According to r²SCAN, initial state alone, CaGe in Cmcm, no. 63 (element: Ca) has a mean initial-state estimate of the Ca 2p3/2 binding energy of 345.41 eV and a range of the initial-state estimates of Ca 2p3/2 over the sites of 0.00 eV.